According to r2SCAN, Ca₂Al₂SiO₇ in P2₁, no. 4 has a Ca a-axis RMS displacement at 298 K of 0.086 Å, a r.m.s. amplitude of vibration of calcium parallel to the b axis at 298 K of 0.100 Å, a square root of the c-axis mean-square displacement (MSD) of Ca at 298 K of 0.103 Å, an Al a-axis RMS displacement at 298 K of 0.073 Å, a r.m.s. amplitude of vibration of aluminum parallel to the b axis at 298 K of 0.070 Å and a square root of the c-axis mean-square displacement (MSD) of Al at 298 K of 0.068 Å.

At the r2SCAN level, Ta3S2 in Aem2 (at 300 K) shows a median velocity of phonons carrying heat along the worst-conducting direction of 1.7 km s⁻¹ and a median lifetime of phonons carrying heat along the worst-conducting direction of 59 ps.